Calculated properties

PtNi₂Te₃SeS₂ (space group No. 1) | SOGGA11 (remark: doubtful: it includes the strain energy of another functional's geometry) | energy of mixing from PtNi2Te3Se3 and PtNi2Te3S3 in the R3 structure 5.918 meV/atom
PtNi₂Te₃Se₂S (space group No. 1) | MACE-MPA-0 (machine-learned potential) (remark: doubtful: it includes the strain energy of another functional's geometry) | energy of mixing from PtNi2Te3Se3 and PtNi2Te3S3 in the R3 structure 0.139 meV/atom